Simulation summary

AgHgAsS₄ (Pna2₁, #33), temperature: 300 by Boltzmann equation in PET-MAD, on a structure that the potential relaxed and DFT didn't => average lattice thermal conductivity at room temperature from the Boltzmann transport equation with a machine-learned potential 0.70 W/mK, directionally averaged lattice thermal conductivity κ_L of the isotopically pure crystal at room temperature from the phonon BTE with an ML potential 0.70 W/mK, avg. phonon linewidth/frequency (300 K, BTE, ML potential) 6.07 %, off-diagonal share of the lattice thermal conductivity at room temperature in an MLIP-based BTE calculation 17.46 %, MLIP-BTE ratio of four-phonon to total scattering for heat-conducting modes at room temperature 16.7 %, phonon mean free path at 50% cumulative lattice thermal conductivity at room temperature (BTE, machine-learning potential) 29.5 nm
Zr₆BeB₁₁(11-22) surface (P-62m, #189) by r2SCAN => surface energy 2.96 J m-2
MgZnSiO₄(01-12) surface (R3, #146) by r2SCAN (remark: perhaps lowered by a distortion) => surface energy 1.20 J m-2
Zn₁₅Al₄O₂₀ (I-4, #82) by r2SCAN => difference in %R between polarizations (λ = 633 nm) 0 points, ⟨ε_2^inter⟩ (λ = 800–2500 nm) 1.7, mean absorption cross section per unit volume of a small sphere in water at wavelengths from 700 to 1350 nm 31.1 μm² per μm³, mean absorption cross section per unit volume of a small sphere in water at wavelengths from 400 to 700 nm 1.0 μm² per μm³
Ca₉Pd (R-3, #148) by r2SCAN => bulk modulus B 18 GPa
W₃B₅ (P-62m, #189) by r2SCAN => enthalpy of formation -0.26 eV/atom
TiFeIrAl (F-43m, #216), temperature: 300, carriers: electrons, doping: 19 by r2SCAN => electron mobility μ_e at room temperature along the second-highest-mobility axis (AMSET) 116 cm²/Vs, Fröhlich scattering fraction for electrons in the impurity-free crystal at room temperature 77 %, polar optical phonon scattering rate of electrons in the pure crystal at room temperature 12.2 per ps, AMSET carrier mobility at an n-type doping level of 10¹⁹ cm⁻³ and T = 300 K 78 cm²/Vs, electron conductivity σ_n at room temperature (10¹⁹ electrons/cm³, AMSET) 125 S/cm, (S²σ)_max along the best-performing axis (n-type, T = 300 K, AMSET) 88.1 μW/(cm K²)
Cl2O (Imm2) by HSE06 => calculated bandgap energy 2.11 eV
LiCrSb₄O₈ (P-4b2, #117) by r2SCAN => bulk modulus B 58 GPa
InGaAs₂ (Pna2₁, #33) by HSE06 => calculated bandgap energy 0.90 eV [experiment: Ga0.5In0.5As (alloy): band gap 0.8 eV (polycrystal, 100 K, direct, n = 5e16 to 2.5e18 cm-3, photoconductivity)]
VRuRh₅Ir (Immm, #71) by r2SCAN => modulus of rigidity (G) 183 GPa, modulus of elasticity in tension 455 GPa
Zn₃Si₄H₄Br₆ (P-3m1, #164) by r²SCAN+rVV10 => bulk modulus B 24 GPa